First-principles data

Compound  Symmetry  experiment  Theory  Remark  Result
O1 Ti1  Pm-3m, #221  -  r²SCAN  -  maximum magnetic moment on an individual atom 0.22 μ_B; magnetisation μ_0M 0.21 T; modulus of the electron spin polarization P(E_F) 14 %; ferromagnetic stabilization energy relative to the lowest competing magnetic order 7.4 meV per magnetic atom
La3Cu5  R-3m  -  r²SCAN  the magnetic order is undecided  maximum magnetic moment on an individual atom 0.14 μ_B; magnetisation μ_0M 0.03 T; modulus of the electron spin polarization P(E_F) 0.00 %
Na15 O20 W4  P-1, #2  -  r2SCAN+U  the magnetic order is undecided  maximum magnetic moment on an individual atom 0.58 μ_B
Mg2 N2 Rh1  I4/mmm, #139  -  r²SCAN  -  maximum magnetic moment on an individual atom 0.70 μ_B; magnetisation μ_0M 0.00 T; modulus of the electron spin polarization P(E_F) 0.00 %; ferromagnetic stabilization energy relative to the lowest competing magnetic order -134 meV per magnetic atom
Al16 Cu1 Ga7 In8 O48  P2, #3  -  HSE06  the magnetic order is undecided  maximum magnetic moment on an individual atom 0.98 μ_B; magnetisation μ_0M 0.03 T
B4 Co1 Ir1  Pmm2, #25  -  r²SCAN  -  maximum magnetic moment on an individual atom 0.58 μ_B; magnetisation μ_0M 0.00 T; modulus of the electron spin polarization P(E_F) 0.00 %; ferromagnetic stabilization energy relative to the lowest competing magnetic order -13 meV per magnetic atom
FeCoNi2  P4/mmm  -  r²SCAN  -  maximum magnetic moment on an individual atom 3.04 μ_B; magnetisation μ_0M 1.60 T; modulus of the electron spin polarization P(E_F) 54 %; ferromagnetic stabilization energy relative to the lowest competing magnetic order 127 meV per magnetic atom
As2 Co2 Cs2 Ni5 O14  P-1, #2  -  r2SCAN+U+rVV10  the magnetic order is undecided  maximum magnetic moment on an individual atom 1.69 μ_B; magnetisation μ_0M 0.21 T; ferromagnetic stabilization energy relative to the lowest competing magnetic order -28 meV per magnetic atom
Mg13Ni4VO18  C2  -  r2SCAN+U  -  maximum magnetic moment on an individual atom 2.21 μ_B; magnetisation μ_0M 0.00 T; ferromagnetic stabilization energy relative to the lowest competing magnetic order -48 meV per magnetic atom
Cu1 Fe1 S2  Pna2_1, #33  Cu1 Fe1 S2 (I-42d): ordered moment 3.85 μB (for Fe)  r²SCAN  -  maximum magnetic moment on an individual atom 3.35 μ_B; magnetisation μ_0M 0.00 T; ferromagnetic stabilization energy relative to the lowest competing magnetic order -421 meV per magnetic atom
As2 Co1 Ni1  Pmma, #51  -  r²SCAN  -  maximum magnetic moment on an individual atom 0.75 μ_B; magnetisation μ_0M 0.00 T; modulus of the electron spin polarization P(E_F) 0.00 %; ferromagnetic stabilization energy relative to the lowest competing magnetic order -9 meV per magnetic atom
ZnFeCr4O8  F222  -  r2SCAN+U  the magnetic order is undecided  maximum magnetic moment on an individual atom 3.32 μ_B; magnetisation μ_0M 0.00 T
Ca12 Ge18 Y18 Zn1  R-3m, #166  -  r²SCAN  the magnetic order is undecided  maximum magnetic moment on an individual atom 0.07 μ_B; magnetisation μ_0M 0.03 T; modulus of the electron spin polarization P(E_F) 41 %
Au2 Ru1 Ti2  I4/mmm, #139  -  r²SCAN  the magnetic order is undecided  maximum magnetic moment on an individual atom 0.26 μ_B; magnetisation μ_0M 0.00 T; modulus of the electron spin polarization P(E_F) 16 %; ferromagnetic stabilization energy relative to the lowest competing magnetic order 1 meV per magnetic atom
Mn5Sc3Ti4O16  Pm  -  r²SCAN  -  maximum magnetic moment on an individual atom 4.09 μ_B; magnetisation μ_0M 0.43 T; ferromagnetic stabilization energy relative to the lowest competing magnetic order -41 meV per magnetic atom
Co3 Ru3 W2  P-6m2, #187  -  r²SCAN  -  maximum magnetic moment on an individual atom 1.36 μ_B; magnetisation μ_0M 0.00 T; modulus of the electron spin polarization P(E_F) 0.00 %; ferromagnetic stabilization energy relative to the lowest competing magnetic order -77 meV per magnetic atom